DFT results

We ran DFT (LDA) on Cu1 In4 Mg1 S8 [F-43m, no. 216] and found that its volume is 20.9 Å³/atom.
When the neutral K vacancy in In1 K1 S2 [R-3m, no. 166] (28-atom supercell) is calculated with DFT (r2SCAN), the net spin moment of the cell is 1 μB and the largest spin moment on one atom is 0.060 μB.
We ran DFT (PBEsol) on Mg-site Sb in Lu2 Mg1 S4 [I41/amd, no. 141] (sublattice concentration 1/4) and found that its calculated widest gap near the Fermi level is 1.002 eV and its calculated gap between filled and empty levels is 0.000 eV.
We ran DFT (LDA) on a freestanding sheet of Bi1 Sb5 Te9 [Cm, no. 8] (1L nanosheet) and found that its calculated band gap is 0.70 eV.
We ran DFT (PBEsol) on Al-site Sn in CsCl-type IrAl (sublattice concentration 1/16) (remark: doubtful) and found that its density of states within about 0.4 eV of the Fermi level is 0.355 states/eV per atom.
When Sn substituting for Ga in InGa2N3 [I-4m2] (under +2% of biaxial strain in the (001) plane (on the ordered crystal's own axes), 1 in 10) is calculated with PET-OMAD-S (machine-learned potential), the substitution energy is 1.20 eV.
We ran DFT (r2SCAN) on Cd1 Se1 Te1 Zn1 [Cm, no. 8] and found that its volume is 28.6 Å³/atom.
We ran DFT (PBE) on the (010) surface plane of hafnium germanate [Cmmm, no. 65] (film thickness 6.7 Å) and found that its mean distance to the nearest neighbour is 1.924 Å, its distance between the film's outermost nuclei is 6.148 Å and its shortest distance between two atoms is 1.848 Å.
When the (110) surface of ScVSi4 [F222] (4.1 Å film) is calculated with DFT (PBE), the work function is 3.81 eV.
When a freestanding sheet of 1T-titanium(IV) selenide [P-3m1, no. 164] (3-layer) is calculated with PBE+rVV10L, the density of states within about 0.2 eV of the Fermi level is 0.280 states/eV per atom.
We ran DFT (PBE) on Ni-site Co (site 1 of 2) in Al6 Ba1 Hf1 Ni4 [P6/mmm, no. 191] (sublattice concentration 1/12) (remark: doubtful: it includes the strain energy of another functional's geometry) and found that its substitution energy is 0.65 eV.
We ran PET-OMAD-S+D3(BJ) (machine-learned potential) on a freestanding sheet of S1 Sb2 Te2 [R3m, no. 160] (1L nanosheet) and found that its cleavage energy is 0.77 J/m2.
When the (0001) surface plane of lonsdaleite germanium (H-terminated 16.5 Å slab) is calculated with DFT (r2SCAN), the distance between the film's outermost nuclei other than H is 13.94 Å and the shortest distance between two atoms other than H is 2.439 Å.
When ordered Zn0.25Cd0.75P2 [C222, no. 21] is calculated with DFT (PBEsol), the mean distance from Zn to its 4 nearest neighbours is 2.433 Å.
We ran DFT (PBE) on the neutral Mo vacancy in Al2 Mo1 [P4/mmm, no. 123] ((001) biaxial strain ε = +0.75%, 48-atom cell, Mo-rich limit) and found that its defect formation energy is 1.82 eV.
When the neutral Cd vacancy in Cd1 Cs1 Se3 Y1 [Cmcm, no. 63] (36-site supercell, all Δμ = 0 relative to the elemental phases) is calculated with MACE-MPA-0+D3(BJ) (machine-learned potential), the defect formation energy is 2.12 eV.
When the (11-20) surface of CdHgS2 [R3m] (6.3 Å film) is calculated with PBE0@PBE, the calculated band gap is 2.81 eV.
We ran DFT (PBEsol) on GaAl5As2P4 [Pm] (remark: doubtful) and found that its mean electron mass is 0.32 m_e.
We ran DFT (PBEsol) on the (101) surface of CuO [P42/mmc] (7.6 Å film) and found that its surface energy is 0.75 J/m2.
We ran DFT (r2SCAN) on neutral antisite Ga on the B sublattice (site 4 of 5) in As6 B5 Ga1 [Cm, no. 8] (36-site supercell, all Δμ = 0 relative to the elemental phases) (remark: doubtful: it includes the strain energy of another functional's geometry) and found that its defect formation energy is 0.20 eV.
When the (100) surface of SnSiO4 [P-421m] (6.8 Å film) is calculated with RPBE, the ionization energy is 7.41 eV.
We ran DFT (PBE) on the (10-10) surface plane of Al3 In2 N6 Sc1 [P31m, no. 157] (film thickness 14.8 Å) (remark: doubtful: it includes the strain energy of another functional's geometry) and found that its surface energy is 1.29 J/m2.
When the (110) surface plane of Co4 Rh1 [I4/m, no. 87] (film thickness 11.9 Å) is calculated with RPBE, the work function is 3.76 eV.
When the neutral Nb vacancy in delta′-niobium(III) nitride [P63/mmc, no. 194] (36-atom supercell) is calculated with DFT (r2SCAN), the density of states within about 0.4 eV of the Fermi level is 0.237 states/eV per atom.
We ran SCAN on the neutral Ag vacancy (site 1 of 2) in Ag2 O8 Re1 Tc1 [I-4, no. 82] (24-atom supercell) and found that its net spin moment of the cell is 1 μB and its largest spin moment on one atom is 0.243 μB.
We ran PBE+D4 on the neutral Cl vacancy (site 1 of 3) in Br1 Cl5 Na6 [C2/m, no. 12] (36-atom supercell) and found that its net spin moment of the cell is 1 μB and its largest spin moment on one atom is 0.210 μB.
When CoAg [P-6m2] is calculated with DFT (LDA), the net moment is 0.83 μB/atom.
We ran DFT (PBE) on Mg-site Cu in spinel MgRh2O4 (sublattice concentration 1/8) and found that its substitution energy is 4.08 eV.
When Al1 B1 N2 [Cm, no. 8] is calculated with SevenNet-0 (machine-learned potential), the volume is 9.2 Å³/atom.
When Mo1 O6 Ti1 Zn1 [Cm, no. 8] is calculated with CHGNet 0.3.0 (machine-learned potential), the volume is 12.2 Å³/atom.
When Ag4LiZn3 [Im-3m] is calculated with AM05, the volume is 14.9 Å³/atom.
We ran DFT (PBEsol) on ordered In0.4Ga0.6As [Cm, no. 8] and found that its energy of formation is -0.25 eV/atom.